DFT results

r2SCAN+rVV10 predicts that a Cl atom (bonded to Mo) of intact adsorbed MoO2Cl2 on wurtzite ZnO(10-10) bearing 11.9 F per nm² after fluorination (coverage 0.75 per nm²) (remark: the surface is metastable, as it has a lower form; partly dissociated, with a bond stretched by over 18%; at best metastable, as a reacted form is lower; a bond of the surface opens) has a bond length Cl-Mo of 2.27 Å and a height above the adsorbate-free surface's top heavy atom of 2.2 Å.

r2SCAN+rVV10 predicts that a Cl atom (in ClMoO2; bonded to Mo, and to Cu of the surface) of the adsorbed product of the step MoO2Cl2 → MoO2Cl* + Cl* on clean Cu(110) (coverage 0.93 per nm²) (remark: not fully relaxed in its magnetic state; the product may have lower forms) has a bond length Cl-Mo of 2.37 Å, a bond length Cl-Cu (to the surface) of 2.36 Å and a height above the adsorbate-free surface's top heavy atom of 2.2 Å.

r2SCAN+rVV10 gives a Cl atom (in Cl3MoO; bonded to Mo, and to Ir of the surface) of reacted MoOCl4 (split into Cl3MoO (on Ir and O) and Cl (on Ir)) on O-covered Ir(111) (0.25 ML, fcc sites, 2×2) (coverage 0.98 per nm²) (remark: other products may be lower) a bond length Cl-Mo of 2.55 Å, a bond length Cl-Ir (to the surface) of 2.39 Å and a height above the adsorbate-free surface's top heavy atom of 1.2 Å.

r2SCAN+rVV10 predicts that a Cl atom (bonded to Mo, and to Ti of the surface) of intact adsorbed MoO2Cl2 on hydroxylated anatase TiO2(001) at a terminal OH coverage of 4.7 nm⁻² (coverage 0.78 per nm²) (remark: the real surface's full reconstruction is left out) has a bond length Cl-Mo of 2.50 Å, a bond length Cl-Ti (to the surface) of 2.54 Å and a height above the adsorbate-free surface's top heavy atom of 0.9 Å.